Rh2Pd3Pt3 (C222) by r2SCAN meta-GGA -> density ρ 15.65 g/cm^3, ⟨d<sub>NN</sub>⟩ 2.744 angstrom, unit-cell edge length a 5.513 angstrom, b 7.728 angstrom, c 5.529 angstrom, mean distance d<sub>avg</sub> of the 12 nearest atoms from the Pd site 2.751 angstrom
cubic B<sub>12</sub>Ta (Fm-3m) by r2SCAN meta-GGA -> bulk modulus B<sub>0</sub> 249 GPa
cubic GeO<sub>6</sub>PbTi<sub>2</sub> (Fm-3m), at 8 GPa by B3PW91 -> theoretical band gap 3.4 eV
InVO4 (I41/a), +4.5% shear strain between [100] and [001] by rMS-RPBEl -> CBM effective mass 1.07 m_0
trigonal AsCsKNa (P-3m1) by DFT-LDA -> mean atomic volume 33 Å3/atom
Ag2CdGeTe3Se (Cm) by HSE06 hybrid DFT -> theoretical band gap 0.6 eV
cubic RhV<sub>3</sub> (Pm-3n) by GGA-PBEsol (remark: doubtful) -> density of states within about 0.2 eV of the Fermi energy 0.806 states/eV per atom
rhombohedral B<sub>2</sub>BiCaO<sub>7</sub>Sb (R3) by HSE06 hybrid DFT -> theoretical band gap 3.7 eV
tetragonal CuN<sub>2</sub>Ni<sub>7</sub> (P4/mmm), using the Mn<sub>7</sub>CuN<sub>2</sub> cell parameters by HSE12s -> net spin moment 0.5 μB/atom
monoclinic ordered In<sub>0.5</sub>Al<sub>1.5</sub>S<sub>0.5</sub>Te<sub>2.5</sub> (Cm) by r2SCAN meta-GGA -> harmonic average of the effective mass of holes over crystal directions 0.505 m_0
Rh4CuNiAl6 (C2/m) by vdW-DF-cx -> density of states within about 0.4 eV of the Fermi energy 0.401 states/eV per atom
tetragonal Ag<sub>2</sub>Pb<sub>2</sub>Sr (P4/nmm), using the SrAg<sub>2</sub>Sn<sub>2</sub> cell parameters by HSE06 hybrid DFT -> theoretical band gap 0.0 eV
monoclinic Cl<sub>3</sub>CuSn (Pm) by GGA-PBEsol -> formation enthalpy -0.8 eV per atom
monoclinic Ni<sub>5</sub>Pd (C2/m), ferromagnetically ordered by GGA-PBEsol -> net spin moment 0.6 μB/atom
monoclinic Au<sub>4</sub>Pd<sub>2</sub>Ti (C2/m) by BEEF-vdW -> formation enthalpy -0.3 eV per atom
orthorhombic GeHfO<sub>4</sub> (Amm2) by r2SCAN meta-GGA -> CBM effective mass 0.66 m_0